Simulation summary

NiCa2N2 (space group No. 139) was studied in DFT (r2SCAN), where its hole eff. mass (ab plane) equals 1.3 m_0 and its c-axis hole effective mass equals 0.72 m_0.

C24H24N2O8 (space group No. 2) was studied in r2SCAN+rVV10, where its m_h* (10° from b) equals 2.9 m_0 and its hole effective mass at 14° from the a* axis equals 8.2 m_0.

AuCdCsTe2 (space group No. 67) was studied in r2SCAN+rVV10, where its hole effective mass along [010] equals 0.41 m_0, its c-axis hole effective mass equals 1.0 m_0 and its a-axis hole effective mass equals 1.4 m_0.

C7H3O2N2Cl (space group No. 2) was studied in r2SCAN+rVV10, where its hole effective mass at 21° from [10−1] equals 2.1 m_0 and its hole effective mass at 18° from [101] equals 3.0 m_0.

Within DFT (r2SCAN), LaNaSiS4 (space group No. 4) is found to have a hole effective mass along [010] of 0.52 m_0, a hole effective mass at 4° from [10−1] of 4.0 m_0 and a hole effective mass at 8° from [101] of 22 m_0.

PaCoBaO5 (space group No. 15) was studied in r2SCAN+U, where its hole effective mass at 7° from [101] equals 2.5 m_0, its m_h* along [10−1] equals 11 m_0 and its hole effective mass along [010] equals 15 m_0.

Within r2SCAN+rVV10, InPmBa2S5 (space group No. 36) is found to have a hole effective mass along [010] of 0.53 m_0, an a-axis hole effective mass of 3.1 m_0 and a c-axis hole effective mass of 3.3 m_0.

SnCa3Te4 (space group No. 65) was studied in r2SCAN+rVV10, where its a-axis hole effective mass equals 0.57 m_0, its c-axis hole effective mass equals 1.8 m_0 and its hole effective mass along [010] equals 9.0 m_0.